First-principles data

At the hybrid DFT (HSE06) level, a neutral Ga interstitial in Ti3GaC (Cmmm) (30-atom cell) (remark: doubtful: the average over energy may be far from the value at the Fermi level itself, and can even change the other way) shows a mean density of states in a window of roughly ±0.4 eV centred on E_F of 0.424 states/eV per atom. According to v2-sregTM, neutral titanium on the zirconium site in Zn₄TiZr (F4̄3m) (24 atoms/cell) has a mean density of states in a window of roughly ±0.4 eV centred on E_F of 0.623 states/eV per atom, a spin polarization P close to the Fermi level of -13.53 %, a net spin magnetisation per cell of 9.026 μB and a largest single-site spin moment (m_max) of 0.991 μB. At the DFT (PBEsol) level, a substitutional magnesium impurity at the copper site (site 1 of 2) in Cu₃BaO₄ (Cmmm) (site fraction 1/12) shows a mean density of states in a window of roughly ±0.4 eV centred on E_F of 0.291 states/eV per atom, a spin polarization P close to the Fermi level of 5.85 %, a net spin magnetisation per cell of 3.477 μB and a largest single-site spin moment (m_max) of 0.399 μB. At the hybrid DFT (HSE06) level, Sr2Rh4AgSn3 (P-4m2) shows a mean density of states in a window of roughly ±0.4 eV centred on E_F of 0.326 states/eV per atom. According to GFN1-xTB (tight binding), Ge2Si5C (Amm2) has a mean density of states in a window of roughly ±0.4 eV centred on E_F of 0.175 states/eV per atom. At the HSEsol level, a neutral titanium-site vacancy (site 1 of 2) in Mo₅VTi₂N₄ (Pmm2) (24 atoms/cell) shows a mean density of states in a window of roughly ±0.4 eV centred on E_F of 0.405 states/eV per atom. At the DFT (LDA) level, Al₉Cu₂Pt₄ (P1̄) shows a mean density of states in a window of roughly ±0.4 eV centred on E_F of 0.217 states/eV per atom. According to HSEsol, AlAg₇ (P1̄) has a mean density of states in a window of roughly ±0.4 eV centred on E_F of 0.236 states/eV per atom.